Task: estimate the r2SCAN+rVV10 result for the band of the O-H stretch of OH bonded to B (one mode per cell) at the reacting site before the step B-O-H* + Hf(NMe2)4 → B-O-Hf(NMe2)3* + HNMe2 (earlier: BCl3 binds at O-H and loses Cl as HCl, then H2O replaces the grafted group's Cl with OH, releasing HCl (twice)) on alpha-cristobalite SiO$_2$ (101) surface carrying 4.9 × 10¹⁴ single silanols/cm² (in-plane cell area of 1.6 nm²) (remark: not checked against measurements).
Answer: out-of-plane IR intensity per cell 39 km/mol

Task: estimate the ωB97X-D3(BJ) result for gaseous WO2(PH2)Cl.
Answer: μ 2.77 D